Within r2SCAN, W2O5 in P-1 is found to have a crystal density of 9.14 g/cm3, a signed distance to the hull of all other phases (positive above) of 33 meV per atom, a cohesive energy of the solid of 6.52 eV/atom and a Fermi-level density of states of 0.18 per eV per atom. Within PBEsol, TaZnGa2 in P4/mmm is found to have a crystal density of 10.60 g/cm3, a signed distance to the hull of all other phases (positive above) of 98 meV per atom and a Fermi-level density of states of 0.47 per eV per atom. A (110)-oriented surface of cubic V₃Ru in Fm3̄m, No. 225 was studied in r2SCAN, where its work function Φ equals 4.68 eV. The (100) surface of MgCd2BeS4 in Pc was studied in r2SCAN, where its γ_surf equals 0.50 J m-2. monoclinic Ba₂O(N₃)F in C2/c, No. 15 was studied in r2SCAN+rVV10, where its shear modulus equals 16 GPa and its elastic modulus equals 43 GPa. monoclinic ScTa₅O₁₄ in C2, No. 5 was studied in HSE06, where its theoretical band gap equals 4.35 eV. Within r2SCAN, orthorhombic AlZr₁₂Sn₂RuO₃₂ in Fmm2, No. 42 is found to have a formation enthalpy of -3.23 eV/atom. Interstitial F in AlGeAsO6 in P42nm was studied in the study of a defect (r2SCAN, against HSE06's band edges), where its mid-gap defect formation energy in the most favourable chemical-potential limit equals 5.81 eV and its F_i formation energy (E_F at midgap, elemental F reference) equals 3.01 eV. Within r2SCAN, a (110)-oriented surface of tetragonal CaGd₃Y₄N₈ in I4/mmm, No. 139 is found to have a γ_surf of 1.03 J m-2. A (100)-oriented surface of orthorhombic Mg₁₆Zn₁₆Te₃₁S in Cmm2, No. 35 was studied in r2SCAN, where its γ_surf equals 0.33 J m-2. A (0001)-oriented surface of trigonal Bi₂Te₃ in P3̄c1, No. 165 was studied in r2SCAN+rVV10, where its ionization potential (IP) equals 5.46 eV. When Bi2Te3 (R-3m) is measured, the ionisation energy is 5.3 eV (photoemission threshold). monoclinic Ce₈Pt₂ZrO₂₀ in C2/m, No. 12 was studied in r2SCAN, where its formation enthalpy equals -3.26 eV/atom.